Q: What does PBEsol give for cadmium substituting for aluminum (site 1 of 2) in Ni₄ZnAl₃ in P4/mmm, No. 123 (1 out of 12)?
A: The D(E) averaged from about 0.4 eV below to about 0.4 eV above EF is 0.497 states/eV per atom.